Calculated properties

formula  symmetry  system  expt.  functional  remark  result
Ir4Ni  R-3m  -3% biaxial strain in the (0001) plane  -  PET-OMat-S (machine-learned potential)  -  softest optical mode frequency at q = 0 (negative if unstable) 65.26 1/cm
trigonal ordered BeCd0.5Zn0.5Se2  No. 156  -  -  PBEsol  doubtful  average electronic part of the relative permittivity 6.840; long-wavelength index of refraction (isotropic average) 2.615
trigonal GeSb4STe6  No. 164  -  -  TPSSh  -  calculated Eg (direct) 0.509 eV
cubic Co2AlSi  No. 225  under biaxial strain of +1.6% in the (110) plane, other dimensions fixed  -  MACE-MPA-0 (machine-learned potential)  -  softest optical mode frequency at q = 0 (negative if unstable) 202.8 1/cm
trigonal RbK3SeSO6  No. 156  -  -  r2SCAN  -  average electronic part of the relative permittivity 2.468; long-wavelength index of refraction (isotropic average) 1.571; Δn (ne − no) -0.044
cubic BN  No. 216  +0.75% shear deformation between [110] and [001]  unstrained BN (zincblende, F-43m): thermal conductivity 7.6 W/(cm K) (298 K)  PET-OMat-S+D3(BJ) (machine-learned potential)  -  lattice thermal conductivity at room temperature, averaged over x, y and z 794.6 W/m·K; orientation-averaged phonon thermal conductivity at room temperature for isotopically pure material 1643 W/m·K
hexagonal Mo2Co3Cu  No. 187  -  -  PBEsol  doubtful  softest optical mode frequency at q = 0 (negative if unstable) 72.25 1/cm
Ge3S4Te2  P-3m1  -  -  r2SCAN+rVV10  -  electronic density of states near the Fermi level (within about 0.2 eV) 0.502 states/eV per atom